Ag substituting for Si at the (110) twin boundary in MnP-type NiSi, substituting on the most compressed Si site, one solute atom per 0.68 nm²
functional: r2SCAN meta-GGA
remark: not checked against measurements
segregation energy from a substitutional site in bulk NiSi (negative if bound): -0.52 eV